Calculated properties

formula, symmetry, theory, remark, magnetic moment per atom [μ_B/atom]
CsLa3SnTe3, P2_1/m, r2SCAN meta-GGA, -, 0.00
La6Sc4Ga3Al2BO24, I-4, HSE06 hybrid DFT, -, 0.00
Bi4Cu4O4S5, P2/m, r2SCAN+rVV10, -, 0.00
AgMgGaSe3, Cm, r2SCAN+rVV10, -, 0.00
KW7N12, P-31m, r2SCAN meta-GGA, -, 0.00
CaMnAlO4, Pnma, r2SCAN meta-GGA, the magnetic order is undecided, 0.57
Rb2SnS3, Cmc2_1, r2SCAN+rVV10, -, 0.00
Cs3Sc8S12, P2/m, r2SCAN+rVV10, -, 0.00
Ti8Ta24CuHg7, P4mm, r2SCAN meta-GGA, -, 0.00
EuSn22WO48, Cmm2, r2SCAN meta-GGA, the magnetic order is undecided, 0.00
LaBiAl2O6, Imm2, HSE06 hybrid DFT, -, 0.00
Cu2Mg2(SO4)3, Pbcn, r2SCAN meta-GGA, -, 0.00
LaPaNi2Si2, P-3m1, r2SCAN meta-GGA, -, 0.00
HfW4C5, P6_3/mmc, r2SCAN meta-GGA, -, 0.00
RbTaTeO6, P4_122, HSE06 hybrid DFT, -, 0.00
strontium dioxide (SrO2), C2/c, r2SCAN0, -, 0.00